First-principles data

With r²SCAN, we obtain for trigonal strontium magnesium niobate (P-3m1) (in the Ba$_3$MgNb$_2$O$_9$ lattice) a calculated minimum direct band gap of 3.388 eV.

With PET-OMAD-S (machine-learned potential), we obtain for trigonal Ga$_3$N$_2$P (P3m1) ((0001)-plane biaxial strain: +1.2%) a strain energy per atom of 3.033 meV per atom and a ⟨σ$_∥$⟩ (tension positive) of 2.873 GPa.

Calculations on cubic silica (Fd-3m) with GGA-PBE (remark: doubtful) yield a harmonic mean of the directional hole effective masses of 1.540 m₀.

With mBJ, we obtain for orthorhombic Sr$_2$ZrPbO$_6$ (Amm2) a calculated VBM–CBM gap of 1.39 eV.

Calculations on orthorhombic Mn$_3$Co$_3$Sn$_2$ (Amm2) ((001)-plane biaxial strain: -2%) with GGA-PBEsol yield a total magnetic moment per atom of 1.29 μB/atom.

Calculations on trigonal Au$_2$Ga$_2$SSe$_3$ (P3m1) with PBE+D3(BJ) yield a calculated VBM–CBM gap of 0.00 eV.

With GGA-PBEsol, we obtain for GeSi3C4 (P3m1) (-1.5% uniaxial strain along [0001]) a mean ε$_{trans}$ of 0.161 %.

With AM05, we obtain for cubic ZrPtGe (F-43m) (remark: without LO-TO splitting) a highest optical phonon frequency at Γ of 218 cm^-1.

Calculations on monoclinic InGa$_2$AlAs$_4$ (Cm) (+1.5% axial strain in the [001] direction) with GW (G0W0@PBE) yield a calculated VBM–CBM gap of 1.35 eV.

Calculations on orthorhombic GaB$_3$N$_2$P$_2$ (Amm2) with GGA-PBEsol yield a mass density of 3.859 g/cm³, a mean distance to the closest neighbouring atom of 1.769 Å, a cell parameter a of 3.065 Å, a unit cell dimension b of 6.117 Å, a unit-cell edge length c of 8.819 Å and an avg. NN distance at the Ga site (2 neighbors) of 1.889 Å.

With GGA-PBEsol, we obtain for orthorhombic Sr$_2$GaAl$_2$Ge (Pmm2) a largest Al–ligand distance in the first coordination shell of 2.528 Å.

With CHGNet 0.3.0+D3(BJ) (machine-learned potential), we obtain for monoclinic hafnium trisulfide (P2$_1$/m) a volume per atom of 19.5 Å³/atom.

Calculations on trigonal MoSiC$_2$ (P3m1) with r²SCAN yield a lowest q = 0 optical phonon frequency ν$_{opt}$ (minus sign if imaginary) of 93.95 cm^-1.

With B3LYP, we obtain for O3-type sodium chromium disulfide (R-3m) ((0001)-plane biaxial strain: -1%) a calculated VBM–CBM gap of 2.83 eV.

Calculations on tetragonal ErFeNiSi$_2$ (I-4m2) with MACE-MPA-0 (machine-learned potential) (remark: without LO-TO splitting) yield a highest optical phonon frequency at Γ of 365 cm^-1.

Calculations on hexagonal MoPb$_2$ (P6$_4$22) (-0.75% axial strain in the [1-100] direction) with GGA-PBE yield a calculated VBM–CBM gap of 0.00 eV.